DFT results

diamond(100) slab with O surface coverage of 23.7 atoms per square nanometre, built from the bare (2×1) surface with symmetric dimers, lateral cell area of 1.01 nm² | r²SCAN+rVV10 (remark: a rebuilt layer, which a real surface needn't reach; from a provisional projection; r2SCAN+rVV10's magnetism here may be an artefact) | mean O-C ICOHP for added O bonded to 2 C -13.06 eV | ICOBI-derived mean bond order of O–C bonds formed by added O having 2 C in the first coordination shell 0.96